Calculated properties

A K substitutional on Zn in MgZn3Se4 (space group P-43m, cubic) (an ordered alloy) was studied in HSE06 (remark: this charge state isn't settled), where its nearest-neighbour distance d_NN of K (neighbour: Se), charge -1 equals 2.92 Å and its off-centre displacement of the K atom at charge -1 equals 0.33 Å.